Simulation summary

low-density amorphous structure of InGaZnO4 at 5.24 grams per cubic centimetre, O atom (bonded to 2 Ga and 1 Zn; 3.61 Å from the defect) at an O vacancy (charge 0; the missing O was bonded to 1 In, 1 Ga and 1 Zn; nearest metals Zn at 1.6 Å, Ga at 1.8 Å, In at 2.5 Å, Zn at 2.6 Å and In at 3.1 Å); r2SCAN meta-GGA (remark: not checked against measurements; a learned potential made the glass; with the core hole its sign may differ); initial-state O 1s core-level binding energy shift relative to the O average in the defect-free film: 0.09 eV; defect-induced initial-state shift in the O 1s binding energy of the same atom: -0.33 eV